DFT results

GGA-PBE gives Hg3S2Se [P-3m1] (at the lattice parameters of Pb3S2Se) a calculated electronic band gap of 0.00 eV.
GGA-PBE gives PtPdSi2 [Pmc21] (+3% (001) biaxial strain, out-of-plane dimension fixed) a calculated electronic band gap of 0.00 eV.